DFT results

Calculations on HCl-exposed a-HfO2 (initially 6.7 OH/nm²), HCl uptake 3.3 nm⁻² (cell area 1.20 nm²) with r²SCAN+rVV10 (remark: a rebuilt layer, which a real surface needn't reach; from a provisional projection; one patch of a glass that a learned potential made) yield a pre-modification ⟨ICOHP(O–Hf)⟩ over unbroken backbonds of outward-displaced surface O coordinated by 1 added H of -4.53 eV and a mean post-modification ICOHP of the unbroken back bonds to hafnium for a lifted surface oxygen atom bonded to 1 of the added hydrogen atoms of -3.25 eV.